DFT results

AlZrTaO₆(110) (space group P4₂nm)
functional: DFT-r2SCAN
ionisation energy: 7.7 eV

copper selenite (CuSeO₃) (space group P-1), (010) slab
functional: DFT-r2SCAN
ionisation energy: 6.3 eV

pyrochlore neodymium zirconate(110)
functional: DFT-r2SCAN
remark: 4f levels left out
ionisation energy: 5.6 eV

CdGaSbTe (space group R3m), (11-20) surface
functional: r²SCAN+rVV10
ionisation energy: 5.1 eV

ilmenite NiTiO3 (space group R-3), (10-14) surface
functional: DFT-r2SCAN
ionisation energy: 6.6 eV

InAsSe₃(010) (space group Cmc2₁)
functional: r²SCAN+rVV10
ionisation energy: 5.7 eV

La₅O₂NS₄(201) (space group C2/m)
functional: DFT-r2SCAN
ionisation energy: 4.6 eV

Na6Ca3U2O12 (space group C2), (100) surface
functional: DFT-r2SCAN
ionisation energy: 4.7 eV

Rb₂VO₃(111) (space group Cmcm)
functional: DFT-r2SCAN
ionisation energy: 1.5 eV

Ag₂HgGeSe₄(001) (space group I-42m)
functional: DFT-r2SCAN
ionisation energy: 5.2 eV

α-BaZr(PO₄)₂(11-2) (space group C2/m)
functional: r²SCAN+rVV10
ionisation energy: 7.2 eV

columbite-type nickel metavanadate(010) (space group Pbcn)
functional: r²SCAN+U
ionisation energy: 8.0 eV

breyite (CaSiO3) (space group P-1), (001) surface
functional: DFT-r2SCAN
ionisation energy: 6.6 eV

MgAs₂O₆(10-12) (space group P-31m)
functional: DFT-r2SCAN
ionisation energy: 7.7 eV

stannite Cu₂ZnSiTe₄(001)
functional: DFT-r2SCAN
ionisation energy: 4.7 eV

GeSi₂O₆(001) (space group C2)
functional: DFT-r2SCAN
ionisation energy: 8.8 eV